According to optPBE-vdW, Sn₄NbTa₃Zr₂Hf₂ (C2) (remark: doubtful: the cell and its end members may not have kept one structure) has an energy relative to the composition-weighted average of HfZrNb₂Sn₂ and HfZrTa₂Sn₂ in their I4mm forms of -0.045 meV atom⁻¹.